Simulation summary

* tetragonal MgHg₂MnTe₄ [No. 115]: GGA-PBEsol (remark: not the ground state) C13 35.37 GPa, C33 48.53 GPa, C44 16.85 GPa, max. atomic spin moment ms 4.310 μB, Poisson's ratio (Voigt–Reuss–Hill average) 0.363, longitudinal sound velocity vl (polycrystalline) 3.033 km s⁻¹
* CdHg3Zn4S8 [P3m1]: GGA-PBEsol C13 48.00 GPa, C33 124.5 GPa, C44 19.93 GPa, Poisson's ratio (Voigt–Reuss–Hill average) 0.348, longitudinal sound velocity vl (polycrystalline) 4.092 km s⁻¹, transverse elastic wave velocity in the polycrystal 1.974 km s⁻¹